Calculated properties

According to r2SCAN+D3(BJ), monoclinic P2SSe2 in #12 has an E_form of 0.0 eV/atom.
At the PBEsol level, cubic Y2Pt6B in #225 shows an E_form of -1.0 eV/atom.
At the PBEsol level, orthorhombic ordered AlP0.2As0.4Sb0.4 in #44 shows an E_form of -0.3 eV/atom.
At the optPBE-vdW level, rhombohedral ordered Sn0.125Ge0.25Si0.625 in #160 shows an E_form of 0.1 eV/atom.
At the r2SCAN level, rhombohedral Ti2NSb in #160 shows an E_form of -1.1 eV/atom.
According to HSE06, cubic Cr3Si in #223 has an E_form of 0.4 eV/atom. In experiments on it, the formation enthalpy is -33.7 kcal/mol (298 K).
According to PBEsol, tetragonal ordered Sc0.5Al0.5N in #129 has an E_form of -1.6 eV/atom.
At the optB88-vdW level, hexagonal TiAg2 in #191 (remark: doubtful: it includes the strain energy of another functional's geometry) shows an E_form of 0.1 eV/atom.
At the N12 level, tetragonal Ag2CaO4 in #88 shows an E_form of -0.9 eV/atom.
According to HSE06+D3(BJ), MoWSe3Te in P3m1 has an E_form of -0.6 eV/atom.
According to RPA@r2SCAN, tetragonal HfPt2 in #139 has an E_form of -1.1 eV/atom.
At the HSE06 level, trigonal CsNaHgF6 in #149 shows an E_form of -1.7 eV/atom.